Relaxed structures from a DFT study of interstitial Al at the Si core of the Lomer edge dislocation in SiC (F-43m)

They can include metastable forms and reference structures, such as a clean host or a free molecule. Learned potentials proposed many of the starting structures, and made any amorphous part.

The defect in the dipole's cell (AlC280Si280, charge +1), relaxed in r2SCAN:
561
Lattice="15.3561 -15.482 -1.5404 15.3562 15.482 1.5401 0 0 12.3218" pbc="T T T"
Si 15.263 -13.816 0.003
C 16.88 -12.714 0.004
C 13.877 -12.646 0.001
Si 15.722 -9.387 0.002
Si 18.785 -9.419 0.01
Si 12.722 -9.311 -0.001
Si 9.72 -9.199 -0.001
C 14.259 -8.254 -0.001
C 17.286 -8.29 0.004
C 20.385 -8.318 0.014
C 8.182 -8.182 -0.002
C 11.259 -8.196 -0.002
Si 9.728 -5.155 -0.003
Si 6.65 -5.147 0
Si 12.749 -5.077 -0.005
Si 15.752 -5.003 -0.001
Si 18.829 -4.949 0.003
Si 21.969 -4.882 0.005
Si 25.117 -4.886 0.004
C 8.191 -4.159 -0.002
C 11.209 -4.06 -0.007
C 5.187 -4.03 0.003
C 14.194 -3.93 -0.006
C 17.234 -3.87 0
C 20.35 -3.795 0.002
C 26.741 -3.797 0.003
C 23.545 -3.699 0.003
Si 9.491 -1.069 -0.014
Si 6.999 -0.986 0.013
Si 12.421 -0.82 -0.043
Si 4.121 -0.671 0.013
Si 1.089 -0.583 0.004
Si 15.342 -0.615 -0.002
Si 18.398 -0.526 -0.001
Si 28.711 -0.517 0.002
Si 21.567 -0.367 0.001
Si 25.53 -0.365 0.001
Al 8.446 1.363 0.381
C 15.037 -14.906 1.543
Si 14.047 -11.558 1.541
Si 17.077 -11.621 1.544
C 15.632 -10.477 1.543
C 12.659 -10.364 1.54
Si 8.183 -7.173 1.539
Si 11.266 -7.179 1.538
Si 14.282 -7.193 1.54
Si 17.317 -7.188 1.546
Si 23.533 -7.21 1.55
C 6.64 -6.159 1.539
C 9.73 -6.163 1.537
C 12.775 -6.114 1.538
C 15.788 -6.084 1.542
C 18.859 -6.067 1.548
C 21.983 -6.037 1.548
Si 8.199 -3.155 1.533
Si 5.258 -2.985 1.539
Si 11.159 -3.029 1.535
Si 14.099 -2.862 1.543
Si 17.131 -2.774 1.542
Si 20.275 -2.672 1.543
Si 26.822 -2.671 1.543
Si 23.547 -2.542 1.543
C 6.799 -1.997 1.534
C 9.63 -2.042 1.533
C 12.523 -1.814 1.542
C 3.919 -1.746 1.549
C 15.513 -1.696 1.541
C 18.589 -1.621 1.541
C 28.514 -1.614 1.542
C 21.786 -1.484 1.542
C 25.31 -1.483 1.542
Si 10.55 1.215 1.463
Si 13.44 1.567 1.536
Si 16.469 1.652 1.537
Si 19.46 1.757 1.54
Si 27.625 1.761 1.541
Si 22.257 2.088 1.54
Si 24.826 2.089 1.54
C 7.562 2.636 1.528
C 11.758 2.616 1.532
C 14.83 2.749 1.535
C 17.845 2.832 1.539
C 20.709 3.055 1.54
C 26.371 3.056 1.54
C 23.54 3.327 1.539
Si 12.898 6.033 1.541
Si 15.987 6.09 1.54
Si 18.996 6.171 1.54
Si 22 6.283 1.539
C 11.284 7.112 1.544
C 14.413 7.173 1.54
C 17.456 7.227 1.54
C 20.461 7.287 1.54
Si 18.999 10.428 1.542
Si 12.901 10.527 1.543
Si 15.993 10.495 1.542
C 14.507 11.619 1.542
C 17.562 11.584 1.543
C 18.704 -10.532 1.552
Si 20.415 -7.187 1.556
Si 2.94 1.617 1.55
Si 5.987 1.553 1.583
C 4.563 2.697 1.553
Si 9.725 5.933 1.553
Si 6.552 6.006 1.57
C 8.162 7.111 1.55
Si 15.29 -13.818 3.082
C 16.941 -12.717 3.084
C 13.898 -12.647 3.081
Si 15.73 -9.389 3.083
Si 18.802 -9.426 3.092
Si 12.725 -9.312 3.08
Si 9.721 -9.2 3.079
C 14.264 -8.257 3.081
C 17.296 -8.295 3.087
C 20.407 -8.336 3.097
C 8.182 -8.183 3.079
C 11.26 -8.197 3.079
Si 9.724 -5.151 3.076
Si 6.65 -5.143 3.077
Si 12.743 -5.074 3.079
Si 15.747 -5 3.084
Si 18.827 -4.948 3.088
Si 21.97 -4.883 3.087
Si 25.117 -4.888 3.085
C 8.189 -4.152 3.072
C 11.203 -4.057 3.076
C 5.186 -4.029 3.076
C 14.188 -3.927 3.085
C 17.23 -3.867 3.084
C 20.349 -3.795 3.085
C 26.741 -3.798 3.084
C 23.545 -3.699 3.085
Si 7.042 -0.97 3.073
Si 9.375 -1.021 3.071
Si 4.144 -0.661 3.091
Si 12.285 -0.727 3.09
Si 1.095 -0.581 3.086
Si 15.299 -0.602 3.078
Si 18.382 -0.523 3.08
Si 28.713 -0.517 3.083
Si 21.562 -0.366 3.081
Si 25.529 -0.365 3.082
C 10.629 0.296 3.094
C 5.84 0.407 3.085
C 2.755 0.52 3.086
C 13.642 0.487 3.077
C 16.701 0.566 3.079
C 19.779 0.672 3.081
C 27.309 0.673 3.082
C 22.726 1.071 3.081
C 24.359 1.071 3.081
Si 8.042 3.59 3.082
Si 11.481 3.729 3.067
Si 4.826 3.795 3.097
Si 14.626 3.844 3.076
Si 17.669 3.92 3.079
Si 20.611 4.106 3.08
Si 26.465 4.106 3.08
Si 23.538 4.292 3.08
C 9.742 4.733 3.062
C 6.516 4.838 3.109
C 12.972 4.909 3.075
C 16.075 4.996 3.08
C 19.058 5.117 3.08
C 22.011 5.279 3.08
C 25.064 5.279 3.079
Si 11.286 8.266 3.084
Si 14.402 8.286 3.081
Si 17.445 8.296 3.081
Si 20.459 8.307 3.08
C 9.737 9.437 3.086
C 12.856 9.397 3.083
C 15.939 9.402 3.082
C 18.956 9.38 3.081
Si 14.619 12.72 3.083
Si 17.676 12.665 3.086
C 16.249 13.812 3.084
C 15.05 -14.903 4.623
Si 14.059 -11.559 4.621
Si 17.104 -11.625 4.624
C 18.741 -10.553 4.626
C 15.649 -10.483 4.622
C 12.666 -10.367 4.62
Si 8.182 -7.172 4.618
Si 11.265 -7.179 4.618
Si 14.283 -7.194 4.62
Si 17.321 -7.19 4.625
Si 20.426 -7.198 4.631
Si 23.54 -7.219 4.627
C 6.639 -6.157 4.617
C 9.727 -6.163 4.616
C 12.774 -6.116 4.617
C 15.79 -6.087 4.622
C 18.865 -6.073 4.627
C 21.989 -6.043 4.627
Si 8.186 -3.15 4.612
Si 5.253 -2.985 4.617
Si 11.136 -3.018 4.615
Si 14.071 -2.844 4.622
Si 17.116 -2.766 4.621
Si 20.269 -2.67 4.623
Si 26.823 -2.671 4.623
Si 23.546 -2.541 4.623
C 6.778 -2.006 4.605
C 9.614 -2.04 4.609
C 12.485 -1.79 4.623
C 3.917 -1.745 4.626
C 15.489 -1.684 4.62
C 18.576 -1.617 4.621
C 28.515 -1.614 4.623
C 21.781 -1.482 4.622
C 25.31 -1.483 4.623
Si 10.198 1.406 4.59
Si 6.201 1.456 4.63
Si 3.015 1.605 4.626
Si 13.361 1.58 4.612
Si 16.439 1.655 4.617
Si 19.449 1.758 4.62
Si 27.635 1.76 4.621
Si 22.254 2.088 4.62
Si 24.828 2.088 4.62
C 8.128 2.405 4.611
C 11.618 2.642 4.613
C 4.743 2.67 4.627
C 14.78 2.751 4.617
C 17.825 2.832 4.62
C 20.703 3.054 4.62
C 26.378 3.054 4.62
C 23.54 3.326 4.62
Si 9.734 5.916 4.617
Si 6.585 5.967 4.641
Si 12.902 6.03 4.617
Si 15.988 6.089 4.62
Si 18.996 6.171 4.62
Si 22 6.283 4.62
C 8.176 7.099 4.627
C 11.287 7.105 4.619
C 14.415 7.172 4.62
C 17.456 7.226 4.621
C 20.46 7.287 4.62
Si 18.999 10.429 4.619
Si 12.901 10.526 4.623
Si 15.993 10.495 4.623
C 14.506 11.618 4.624
C 17.561 11.583 4.624
Si 12.227 -0.696 6.147
C 10.5 0.368 6.147
Si 15.295 -13.817 6.163
C 16.949 -12.718 6.165
C 13.902 -12.647 6.162
Si 15.736 -9.392 6.161
Si 18.813 -9.435 6.163
Si 12.727 -9.313 6.159
Si 9.721 -9.2 6.159
C 20.423 -8.353 6.168
C 14.267 -8.26 6.158
C 17.305 -8.302 6.161
C 8.182 -8.182 6.158
C 11.261 -8.198 6.157
Si 6.646 -5.142 6.158
Si 9.72 -5.15 6.154
Si 12.738 -5.074 6.154
Si 15.744 -4.998 6.158
Si 18.824 -4.946 6.161
Si 21.97 -4.883 6.163
Si 25.118 -4.888 6.164
C 8.183 -4.153 6.154
C 11.199 -4.059 6.151
C 5.182 -4.03 6.16
C 14.181 -3.924 6.155
C 17.224 -3.864 6.159
C 20.347 -3.794 6.162
C 26.741 -3.798 6.163
C 23.545 -3.698 6.163
Si 7.04 -1.01 6.159
Si 9.345 -1.034 6.151
Si 4.161 -0.664 6.167
Si 1.107 -0.58 6.164
Si 15.275 -0.596 6.157
Si 18.372 -0.521 6.16
Si 28.718 -0.516 6.163
Si 21.559 -0.366 6.161
Si 25.531 -0.365 6.162
C 5.881 0.392 6.17
C 2.779 0.522 6.166
C 13.598 0.502 6.156
C 16.681 0.571 6.159
C 19.771 0.673 6.161
C 27.315 0.674 6.162
C 22.725 1.071 6.161
C 24.359 1.071 6.161
Si 8.171 3.568 6.17
Si 4.884 3.771 6.169
Si 11.475 3.751 6.155
Si 14.618 3.847 6.157
Si 17.665 3.921 6.16
Si 20.61 4.105 6.16
Si 26.469 4.105 6.16
Si 23.539 4.291 6.16
C 6.579 4.782 6.174
C 9.772 4.758 6.166
C 12.974 4.911 6.159
C 16.072 4.994 6.16
C 19.056 5.116 6.161
C 22.011 5.277 6.16
C 25.067 5.277 6.159
Si 11.286 8.26 6.163
Si 14.403 8.286 6.161
Si 17.446 8.297 6.16
Si 20.459 8.309 6.159
C 9.739 9.433 6.166
C 12.855 9.394 6.163
C 15.939 9.402 6.162
C 18.956 9.382 6.16
Si 14.621 12.721 6.164
Si 17.678 12.668 6.165
C 16.25 13.813 6.165
C 15.047 -14.904 7.703
Si 14.056 -11.559 7.702
Si 17.096 -11.624 7.704
C 15.644 -10.481 7.702
C 18.732 -10.547 7.705
C 12.664 -10.365 7.7
Si 8.181 -7.172 7.698
Si 11.264 -7.179 7.696
Si 14.283 -7.195 7.696
Si 17.32 -7.191 7.696
Si 20.419 -7.188 7.696
Si 23.538 -7.212 7.705
C 6.638 -6.156 7.699
C 9.726 -6.163 7.695
C 12.774 -6.118 7.693
C 15.791 -6.09 7.693
C 18.861 -6.068 7.696
C 21.986 -6.039 7.702
Si 8.186 -3.157 7.697
Si 5.253 -2.99 7.704
Si 11.135 -3.025 7.688
Si 14.073 -2.848 7.687
Si 17.117 -2.768 7.698
Si 20.269 -2.671 7.701
Si 26.823 -2.671 7.703
Si 23.547 -2.541 7.703
C 6.777 -2.016 7.708
C 9.616 -2.047 7.691
C 12.479 -1.79 7.675
C 3.921 -1.745 7.707
C 15.488 -1.685 7.695
C 18.576 -1.617 7.7
C 28.517 -1.613 7.703
C 21.781 -1.483 7.702
C 25.311 -1.482 7.702
Si 6.209 1.448 7.711
Si 10.174 1.424 7.686
Si 3.023 1.605 7.706
Si 13.356 1.583 7.695
Si 16.438 1.656 7.699
Si 19.449 1.758 7.701
Si 27.638 1.761 7.702
Si 22.255 2.088 7.701
Si 24.829 2.088 7.701
C 8.169 2.394 7.737
C 11.614 2.644 7.7
C 4.756 2.665 7.711
C 14.778 2.751 7.7
C 17.825 2.832 7.7
C 20.703 3.054 7.701
C 26.379 3.054 7.701
C 23.541 3.326 7.701
Si 6.609 5.941 7.712
Si 9.742 5.92 7.712
Si 12.906 6.032 7.7
Si 15.989 6.09 7.7
Si 18.997 6.172 7.7
Si 22 6.283 7.7
C 8.182 7.094 7.712
C 11.291 7.106 7.709
C 14.417 7.173 7.702
C 17.458 7.228 7.701
C 20.461 7.289 7.7
Si 18.998 10.429 7.701
Si 12.901 10.525 7.703
Si 15.993 10.495 7.703
C 14.506 11.618 7.704
C 17.56 11.583 7.704
Si 15.28 -13.818 9.244
C 16.922 -12.715 9.246
C 13.891 -12.646 9.242
Si 15.726 -9.388 9.24
Si 18.792 -9.421 9.239
Si 12.723 -9.311 9.239
Si 9.72 -9.199 9.239
C 14.261 -8.256 9.238
C 17.29 -8.292 9.238
C 20.391 -8.318 9.231
C 8.181 -8.182 9.239
C 11.259 -8.196 9.237
Si 9.723 -5.154 9.236
Si 6.648 -5.145 9.241
Si 12.745 -5.08 9.231
Si 15.752 -5.007 9.23
Si 18.828 -4.949 9.238
Si 21.969 -4.883 9.243
Si 25.117 -4.887 9.244
C 8.186 -4.155 9.241
C 11.204 -4.064 9.227
C 14.196 -3.938 9.219
C 17.231 -3.869 9.236
C 20.349 -3.795 9.241
C 26.741 -3.797 9.243
C 23.545 -3.699 9.243
Si 7.048 -0.993 9.241
Si 9.364 -1.046 9.227
Si 4.154 -0.666 9.246
Si 12.292 -0.748 9.212
Si 1.103 -0.581 9.244
Si 15.302 -0.609 9.236
Si 18.383 -0.524 9.24
Si 28.717 -0.517 9.243
Si 21.563 -0.367 9.242
Si 25.531 -0.365 9.242
C 10.573 0.316 9.192
C 2.774 0.522 9.248
C 13.629 0.486 9.233
C 16.696 0.567 9.239
C 19.778 0.672 9.241
C 27.314 0.674 9.242
C 22.727 1.071 9.241
C 24.361 1.071 9.241
Si 4.866 3.777 9.248
Si 11.485 3.751 9.236
Si 14.626 3.848 9.237
Si 17.669 3.921 9.24
Si 20.612 4.106 9.241
Si 26.468 4.106 9.24
Si 23.54 4.292 9.24
C 12.977 4.913 9.242
C 16.075 4.996 9.24
C 19.058 5.117 9.24
C 22.012 5.278 9.24
C 25.066 5.278 9.239
Si 11.287 8.264 9.246
Si 14.403 8.287 9.242
Si 17.447 8.298 9.242
Si 20.459 8.309 9.24
C 9.738 9.436 9.245
C 12.856 9.396 9.245
C 15.94 9.402 9.243
C 18.957 9.384 9.243
Si 14.622 12.721 9.243
Si 17.68 12.668 9.244
C 16.254 13.814 9.244
C 5.187 -4.027 9.25
C 5.872 0.398 9.258
Si 8.15 3.552 9.29
C 9.767 4.74 9.274
C 6.57 4.783 9.265
C 12.543 -1.844 10.734
C 15.034 -14.906 10.784
Si 14.043 -11.558 10.783
Si 17.065 -11.62 10.786
C 15.624 -10.474 10.782
C 18.686 -10.525 10.784
C 12.656 -10.363 10.78
Si 8.183 -7.173 10.78
Si 11.266 -7.179 10.778
Si 14.282 -7.193 10.778
Si 17.316 -7.188 10.781
Si 20.415 -7.186 10.784
Si 23.531 -7.208 10.789
C 6.639 -6.159 10.781
C 9.729 -6.163 10.777
C 12.775 -6.115 10.775
C 15.788 -6.085 10.777
C 18.859 -6.068 10.782
C 21.982 -6.037 10.785
Si 8.196 -3.163 10.783
Si 5.26 -2.983 10.791
Si 11.163 -3.039 10.766
Si 14.112 -2.879 10.756
Si 17.133 -2.775 10.778
Si 20.275 -2.673 10.782
Si 26.823 -2.671 10.783
Si 23.547 -2.541 10.784
C 9.629 -2.056 10.766
C 6.803 -1.993 10.798
C 3.924 -1.744 10.789
C 15.515 -1.698 10.775
C 18.59 -1.622 10.78
C 28.515 -1.614 10.783
C 21.786 -1.484 10.782
C 25.311 -1.483 10.783
Si 10.584 1.233 10.76
Si 6.099 1.475 10.794
Si 13.456 1.545 10.784
Si 2.986 1.607 10.788
Si 16.468 1.649 10.781
Si 19.46 1.757 10.782
Si 27.632 1.76 10.782
Si 22.258 2.088 10.782
Si 24.829 2.089 10.781
C 11.697 2.649 10.783
C 4.683 2.683 10.795
C 14.816 2.755 10.779
C 17.84 2.834 10.78
C 20.708 3.055 10.781
C 26.377 3.055 10.781
C 23.542 3.327 10.781
Si 9.728 5.93 10.798
Si 6.56 6.005 10.77
Si 12.9 6.034 10.784
Si 15.988 6.091 10.781
Si 18.996 6.172 10.781
Si 22 6.284 10.78
C 8.168 7.108 10.787
C 11.285 7.109 10.79
C 14.414 7.174 10.782
C 17.457 7.228 10.781
C 20.461 7.288 10.78
Si 19 10.43 10.786
Si 12.902 10.527 10.784
Si 15.994 10.495 10.783
C 14.507 11.619 10.783
C 17.562 11.584 10.785
C 7.919 2.439 10.928
C 10.838 0.162 12.231
C 5.833 0.422 12.349
C 2.748 0.523 12.329
C 13.707 0.465 12.319
C 16.73 0.562 12.319
C 19.791 0.67 12.322
C 27.308 0.673 12.323
C 22.73 1.071 12.322
C 24.361 1.072 12.322
Si 11.48 3.731 12.343
Si 4.792 3.801 12.335
Si 14.631 3.845 12.324
Si 17.672 3.921 12.322
Si 20.613 4.106 12.321
Si 26.463 4.106 12.321
Si 23.538 4.292 12.321
C 9.711 4.754 12.346
C 6.444 4.92 12.315
C 12.966 4.913 12.321
C 16.076 4.998 12.32
C 19.059 5.118 12.321
C 22.012 5.279 12.321
C 25.063 5.279 12.32
Si 11.285 8.267 12.327
Si 14.402 8.287 12.323
Si 17.445 8.296 12.323
Si 20.459 8.307 12.322
C 9.736 9.437 12.326
C 12.855 9.398 12.324
C 15.94 9.402 12.323
C 18.956 9.381 12.324
Si 14.621 12.72 12.324
Si 17.679 12.665 12.325
C 16.252 13.813 12.324
Si 7.926 3.775 12.366
